Calculated properties

Task: estimate the HSE06 result for a chromium substitutional in diamond-cubic Ge (remark: an unsure finite-size correction; spin-orbit coupling matters here, and is left out; less sure for a partly filled d or f shell; this method missed its lab check).
Answer: (0/-) defect level above the top of the valence band 0.26 eV and (0/-) defect level below the bottom of the conduction band 0.50 eV
In the lab, Ge (Fd-3m) shows a defect level above the valence band of 0.12 eV (for Cr, 300 K, acceptor) and a defect level above the valence band of 0.048 eV (single crystal, for Cr, substitutional, acceptor 0/-, corrected for Poole-Frenkel effect, DLTS).

Task: estimate the PBEsol result for migration of the nitrogen interstitial in body-centered cubic W (path: the lowest for long-range travel) (remark: this method missed its lab check).
Answer: pressure derivative of the migration barrier, dE_m/dP 1.6 Å³, minimum ∂Em/∂ε_biax over orientations, (110) plane, tensile strain positive -59 meV/%, highest slope of migration energy vs. tensile biaxial strain in the (110) plane among hop orientations 8 meV/%, (∂Em/∂ε)_min over orientations, uniaxial stress along [100], tension positive -45 meV/% and maximum strain derivative of the migration barrier over orientations, uniaxial stress along [100] (tensile strain positive) 48 meV/%

Task: estimate the HSE06 ΔSCF on r2SCAN+rVV10 geometries result for a C atom (bonded to 2 H, O and C) of intact adsorbed SiMe3(OEt) on a-Al2O3 with OH coverage of 7.2 nm⁻² (coverage 0.90 per nm²) (remark: its lab check passed, but had no case like this; one small patch, and a learned potential made the glass; the surface is metastable, as it has a lower form).
Answer: C 1s core-electron binding energy (CEBE) from the adsorbate-free substrate's vacuum level on a scale anchored to one measured line 292.41 eV

Q: What does r2SCAN+rVV10 give for the reaction [C5H14NSi]* + Hf(NMe2)4 → NMe2* + [C5H14NSi]Hf(NMe2)3* (Hf(NMe2)4 = tetrakis(dimethylamido)hafnium) at a full inhibitor layer of (dimethylamino)trimethylsilane (bound by SiMe3(NMe2) → SiC5H14N* + ½ H2; 1.9 per nm²) on clean (0001) surface of ruthenium (1.57 nm² cell) (remark: not checked against measurements)?
A: The E(adsorbed products) − E(separated reactants) is 0.12 eV.

Task: estimate the LDA result for Pbcn-phase HfO2 with Te substituting 6.25% of the cations (stress-free, one quasi-random Hf30Te2O64 cell) (remark: not checked against measurements).
Answer: pseudocubic short-axis length 4.905 Å, pseudocubic lattice parameter bpc, with apc ≤ bpc ≤ cpc 5.164 Å and long-axis lattice parameter of the pseudocubic cell 5.645 Å

Q: What does r2SCAN give for 4H-SiC (P63mc) with Al on 0.781% of the Si sites (3.8×10²⁰ cm⁻³) (periodic array of neutral dopants, site beside 4 C (hexagonal), at the undoped r2SCAN lattice, site symmetry 3m, no spin-orbit coupling) (remark: not checked against measurements; another form is close in energy, and other methods may prefer it)?
A: The doping shift ΔEv of the lowest-energy component of the split VB edge is -0.155 eV, the spectral weight (SW) of the lowest of the levels split from the top of the valence band is 15 %, the doping-induced shift of the second-lowest sublevel of the split valence band edge is 0.058 eV and the share of the valence-band-edge spectral weight in the second-lowest split level is 83 %.

Q: What does rev-vdW-DF2 give for Al(N(CH3)2)Cp adsorbed on Al-terminated θ-CuAl2(001)?
A: The adsorbate net charge from Bader charge analysis is 0.03 e, the adsorption-induced work function change at a coverage of one adsorbate per 1.46 nm² is -0.23 eV and the highest-frequency harmonic mode of the adsorbate is 3133 cm⁻¹.

Q: What does HSE06 give for Mg on Mo's site in 3R-MoS2 in R3m (with the pure elements as reservoirs) (remark: a hybrid suits this metal reservoir poorly; not checked against measurements)?
A: The defect formation energy ΔHD,q (q = 0, EF = EV) is 3.93 eV and the defect formation energy ΔHD,q (q = -3, EF = EV) is 6.11 eV.

Task: estimate the r2SCAN with HSE06 band edges + a hydrogenic model with r2SCAN's band mass result for Sb on In's site in bixbyite In2O3 in Ia-3 (on the 8a site with 6 O neighbours at a mean 2.18 Å, in the growth that favours it most, with chemical potentials relative to the elements of -0.22 eV for Sb and -1.34 eV for In) (remark: not checked against measurements).
Answer: defect formation energy ΔHD,q (q = +1, EF = EV) -2.55 eV and defect formation energy ΔHD,q (q = 0, EF = EV) 0.03 eV

Task: estimate the scalar-relativistic ωB97M-V result for a free pair of neutral fluorine and indium atoms (lowest electronic state found, relative to the separate atoms) (remark: not checked against measurements).
Answer: V(r = 1.1 Å) 42.86 eV, V(r = 1.2 Å) 23.95 eV, V(r = 1.3 Å) 11.94 eV, V(r = 1.4 Å) 4.470 eV, V(r = 1.5 Å) -0.074 eV and V(r = 1.6 Å) -2.771 eV

Task: estimate the ωB97M-V/C-PCM//B3LYP-D4 result for the aqueous cleavage of the Si-O bond of Si(CH3)3-OSi(OH)3 (a cluster model of a silylated oxide or low-k film) by NH2O⁻ (3 further explicit waters, etchant at 1 mol/L, associative path) (remark: this method missed its lab check).
Answer: G_rel of the reactant complex (RC) at 25 °C, with the infinitely separated reactants set to zero -29.7 kJ mol⁻¹, activation free energy from the separated reactants to the first transition state (Si–O bond formation) at 25 °C 76.4 kJ mol⁻¹, relative Gibbs energy of the intermediate adduct (25 °C, separated reactants taken as zero) 46.1 kJ mol⁻¹, ΔG_TS2 relative to the free reactants (Si-O breaking, T = 25 °C) 55.1 kJ mol⁻¹ and ΔGPC relative to isolated reactants (T = 25 °C) 15.2 kJ mol⁻¹

Task: estimate the HSE06 result for Y on Sn's site in rutile SnO2 in P42/mnm (in its lowest form at each charge) (remark: not checked against measurements).
Answer: (0/-) defect level above the top of the valence band 0.54 eV, pressure coefficient of ε(0/-1) − EV -4 meV/GPa and pressure coefficient of EC − ε(0/-1) 59 meV/GPa

Task: estimate the LAK result for L12 Ga3Sc in Pm-3m, no. 221 (remark: not checked against measurements).
Answer: resistivity–mean free path product, constant-λ approximation 9.77 ×10⁻¹⁶ Ω m²

Task: estimate the PBE0-D3(BJ)//ωB97X-D3(BJ) result for dissociative electron attachment to gas-phase RhFCl2 yielding RhCl2⁻ + F (remark: not checked against measurements).
Answer: thermodynamic threshold (T = 0 K) -0.33 eV

Q: What does r2SCAN+rVV10 give for a 6-atom W cluster on TiN(111) capped by 1 ML O occupying the N sites of the following layer (lowest form found, unreacted with the surface) (remark: this method missed its lab check; an idealized termination)?
A: The average adatom–adatom binding energy per atom of the cluster, isolated-adatom reference (positive = attractive) is 1.44 eV, the reaction energy for cluster(N) → cluster(N−1) + isolated adatom, all adsorbed is 2.34 eV, the excess energy per atom relative to the bulk metal is 3.04 eV and the E_bind per atom, free-atom reference (positive = stable) is 5.31 eV.

Q: What does ωB97M-V//ωB97X-D3(BJ) give for gaseous LaMe2⁻ (anion of: dimethyllanthanum)?
A: The GS spin multiplicity is 1.

Task: estimate the HSE06 (relaxed in HSE06) result for H interstitial in 3:2:1 (In:Ga:Zn) amorphous In-Ga-Zn oxide (Fermi level at the conduction band minimum, against ½H2) (remark: a learned potential made the glass; not checked against measurements; some of its traps are shallow in r2SCAN, and may ionise in a larger cell).
Answer: standard deviation of the formation energy over sites, charge state -1 0.45 eV

Q: What does ωB97M-V//ωB97X-D3(BJ) give for Zr(OH)3⁺ formation from gaseous ZrCl(OH)3⁺ by neutral loss of Cl (remark: not checked against measurements; a structure keeps a stray imaginary mode)?
A: The dissociation energy at 0 K is 1.02 eV.

Task: estimate the PBEsol result for the Si atom adsorbed on the Hf/Si-terminated (001) surface of C49 HfSi2 (ideal cut) (remark: the same calculation in r2SCAN missed its lab check on pure metals' adatoms; this ideal face wouldn't be stable in equilibrium).
Answer: diffusion barrier Em along [100] 0.42 eV and diffusion barrier along [100] measured from the lowest-energy metastable state on the pathway 0.06 eV

Q: What does r2SCAN with HSE06 band edges give for interstitial Co in ZrO2 in P42/nmc (in the growth that favours it most, with chemical potentials relative to the elements of 0 eV for Co) (remark: a lower state may be missing; an unsure finite-size correction; not checked against measurements)?
A: The defect formation energy ΔHD,q (q = +7, EF = EV) is -11.15 eV, the defect formation energy ΔHD,q (q = +6, EF = EV) is -10.67 eV and the defect formation energy ΔHD,q (q = +4, EF = EV) is -7.50 eV.

Q: What does TASK on r2SCAN geometries give for the F-43m phase of SiGe with Bi-for-Ge substitution at 6.25% of the Ge positions (doping level 1.5×10²¹ cm⁻³) (ordered alloy, periodic array of neutral dopants, at the undoped r2SCAN lattice, no spin-orbit coupling) (remark: not checked against measurements)?
A: The carrier group velocity at the Fermi surface divided by that of the pristine host band, corrected for the array's zone folding is 1.03, the fraction of spectral weight remaining in the unfolded band at the Fermi surface (FS) is 76 %, the projection of the band onto Bi atoms at the Fermi surface is 10 % and the contribution of the replaced host atom to the band at the Fermi surface before doping is 3.2 %.

Q: What does r2SCAN+rVV10 give for the reaction O-H* + SnMe4 → O-SnMe3* + CH4 (first ligand exchange) on amorphous InGaZnO4 with 6.9 × 10¹⁴ OH groups/cm² (1.16 nm² cell) (remark: one patch of a glass that a learned potential made)?
A: The slab HOMO energy vs. vacuum before reaction is -5.87 eV, the energy of the slab's lowest unoccupied state relative to the vacuum level before reaction is -4.00 eV and the change in the supercell dipole moment along the outward surface normal from the pre-reaction surface to the TS is 0.43 e Å.

Q: What does detailed balance with unit sticking on rev-vdW-DF2 give for the CH2CCH2/Mo(321) adsorption system (remark: this method missed its lab check on binding energies)?
A: The log₁₀ of the desorption rate coefficient in s⁻¹ at 200 °C is -15.0, the log₁₀ of the desorption rate coefficient in s⁻¹ at 300 °C is -9.3 and the log₁₀ of the desorption rate coefficient in s⁻¹ at 400 °C is -5.3.

Task: estimate the ωB97M-V//ωB97X-D3(BJ) result for gaseous SnF3(OH2) (name: aquatrifluorotin) (remark: not checked against measurements).
Answer: EA_ad (anion is a loosely bound fragment complex) 4.17 eV

Q: What does rev-vdW-DF2 on r2SCAN+rVV10 geometries give for a single Ag atom on unsupported pristine trigonal-prismatic (1H) monolayer MoS2 at 2% equibiaxial tensile strain (remark: not checked against measurements)?
A: The barrier to cross the sheet from its landing position is 4.71 eV.

Q: What does HSE06 give for an antimony-on-indium substitution in zinc-blende InP in F-43m, no. 216?
A: The (2+/+) defect level above the top of the valence band is 0.85 eV, the (2+/+) defect level below the bottom of the conduction band is 0.57 eV, the (+/0) defect level above the top of the valence band is 1.19 eV and the (+/0) defect level below the bottom of the conduction band is 0.22 eV.

Task: estimate the HSE06 on r2SCAN+rVV10 geometries result for polar orthorhombic (Pca21) ZrO2 with Ge on 6.25% of the cation sites (clamped to the polar phase's (001) plane at +3% biaxial strain, in its own lowest orientation, one quasi-random Zr30Ge2O64 cell) (remark: not checked against measurements).
Answer: relative energy ΔE (vs. monoclinic film) 75.4 meV per formula unit

Q: What does HSE06 give for molybdenum at an interstitial site in monoclinic HfO2 (in its lowest form at each charge) (remark: the spin is unsure; not checked against measurements)?
A: The (+/0) defect level above the top of the valence band is 4.41 eV, the pressure coefficient of ε(+1/0) − EV is -3 meV/GPa and the pressure coefficient of EC − ε(+1/0) is 4 meV/GPa.

Q: What does PBE0-D3(BJ)/SMD//B3LYP-D4 with no outer waters give for ligand exchange between [TeO(HO2)2(OH)3]⁻ and H2O2 yielding [TeO(HO2)3(OH)2]⁻ and H2O in aqueous solution (ligand, in any protonation state: peroxide) (remark: not checked against measurements, and ωB97M-V/SMD's mean absolute error on binding constants is 8.1 log units)?
A: The log Keq at 25 °C is -2.8.

Q: What does scalar-relativistic PBE0 give for a free pair of neutral arsenic and krypton atoms (lowest electronic state found, relative to the separate atoms) (remark: not checked against measurements)?
A: The V(r = 1.3 Å) is 46.35 eV, the V(r = 1.4 Å) is 31.56 eV, the V(r = 1.5 Å) is 21.55 eV, the V(r = 1.6 Å) is 14.80 eV, the V(r = 1.8 Å) is 7.216 eV and the V(r = 2 Å) is 3.822 eV.

Q: What does ωB97M(2)//PBE0-D3(BJ) give for the gas-phase reaction YF2 → YF + F (remark: not checked against measurements)?
A: The bond dissociation enthalpy, ΔH_298 is 607.1 kJ mol⁻¹.

Q: What does rev-vdW-DF2 give for Ru(CH3C(CH2)CH3)Cl(CO)3 adsorbed on a (100)-oriented, aluminum-terminated RuAl substrate?
A: The maximum C-O bond length within the adsorbate is 1.30 Å and the intramolecular Ru–Cl bond length of the adsorbed species is 2.66 Å.